Calculated properties

Li₂SiN₂ in I4̄2d, no. 122; r²SCAN, of the electrons alone, at long wavelengths; refractive index (RI) 2.049; optical anisotropy Δn 0.142
RbKWO₄ in P3m1, no. 156; r²SCAN, of the electrons alone, at long wavelengths; refractive index (RI) 1.587; optical anisotropy Δn 0.021
K2TaNbO6 in R3m; PBEsol, of the electrons alone, at long wavelengths; refractive index (RI) 2.358; optical anisotropy Δn 0.042 [experiment: KTa0.5Nb0.5O3 (alloy): refractive index = 2.275 (film, at 488 nm)]
CaBO₂(OH) in P2₁, no. 4; r²SCAN, of the electrons alone, at long wavelengths; refractive index (RI) 1.628; optical anisotropy Δn 0.115 [experiment: CaBO2(OH) (phase not stated): refractive index = 1.658 (at 589 nm, greatest principal value)]
LiY₂AgS₄ in C2/m, no. 12; r²SCAN, of the electrons alone; refractive index (RI) 2.457; optical anisotropy Δn 0.158
LuBeF₅ in C2/c, no. 15; r²SCAN, of the electrons alone, at long wavelengths; refractive index (RI) 1.395; optical anisotropy Δn 0.033
Ti₂NbO₂N₃ in Cmcm, no. 63; r²SCAN, of the electrons alone, at long wavelengths; refractive index (RI) 3.049; optical anisotropy Δn 0.807
hexagonal Li₂O₂; r²SCAN, of the electrons alone, at long wavelengths; refractive index (RI) 1.696; optical anisotropy Δn 0.303